formula  symmetry  case  theory  remark  substitutional energy [eV]
Y3Sc5S8  R-3m  Bi_Sc (site 1 of 3), 1 in 10  AM05  doubtful: it includes the strain energy of another functional's geometry  4.29